{"compound": "hafnon (HfSiO4)", "system": "vanadium replacing hafnium, charge 0, spin 1/2, about D2d symmetry, nucleus: O with 1 Si at 1.63 Å and 2 Hf at 2.12 to 2.26 Å, 4.33 Å from the atom with the most spin, mean of 8 alike", "method": "HSE", "¹⁷O principal hyperfine coupling constant (smallest in magnitude) [MHz]": -0.01, "¹⁷O A-tensor eigenvalue of intermediate magnitude [MHz]": -0.03, "¹⁷O A-tensor eigenvalue of largest magnitude [MHz]": -0.59, "core-polarization contribution to the ¹⁷O isotropic hyperfine coupling constant [MHz]": 0.04}
{"compound": "gas-phase ligand exchange In(CH3)3 + Si(CH3)3(N(CH3)2) → In(N(CH3)2)(CH3)2 + Si(CH3)4", "method": "PBE0-D3(BJ)//ωB97X-D3(BJ)", "remark": "not checked against measurements", "ΔH‡(298 K) relative to separated reactants on the singlet surface [kJ/mol]": 117.2}
{"compound": "ferroelectric o-phase (Pca21) ZrO2 (001) layer between two grounded Mo (110) contacts", "system": "8 cation planes thick, bcc Mo strained to fit the film, abrupt single-domain model, polarization counted from cubic fluorite, with 1/2 F added for each outermost cation at its top interface, at the top electrode", "method": "LDA on r²SCAN+rVV10 geometries", "remark": "the same calculation in r2SCAN+rVV10 missed its lab check; includes any change in the interface's bonding", "change in electron Schottky barrier height on polarization reversal (P away from minus toward the electrode) [eV]": -0.10}
{"compound": "hexagonal La2O3", "space_group": "P-3m1", "system": "interstitial Mn", "method": "r²SCAN", "remark": "a lower state may be missing", "on-site magnetic moment of Mn in the -1 charge state, integrated over the PAW sphere [Bohr magnetons]": 2.21, "on-site magnetic moment of Mn in the -2 charge state, integrated over the PAW sphere [Bohr magnetons]": 1.48}